Simulation summary

Ti3GeO8 (P2/m)
functional: HSE06
formation energy: -2.80 eV/atom

two-layer pseudowollastonite (CaSiO3)
functional: BSE on r2SCAN
linear dichroism of the O K edge: 2.526 Mb
depth of the O K edge's first peak under the conduction band by the Bethe-Salpeter equation: 0.6 eV